{"compound": "gas-phase ligand exchange NbH3Cp2 + AlCl3 → NbH2Cp2Cl + AlHCl2", "method": "ωB97X-D3(BJ)", "Nb–H bond distance (reacting bond, first reactant) [Å]": 1.74, "Mayer bond order of the first reactant's reacting niobium–hydrogen bond": 0.85, "Hirshfeld atomic charge on niobium in reactant 1 [e]": 0.41, "R_Al–Cl (reacting bond in reactant 2) [Å]": 2.07, "BO_Mayer(Al–Cl) of the reacting bond in reactant 2": 1.27, "Hirshfeld partial charge on the Al atom of the second reactant [e]": 0.54}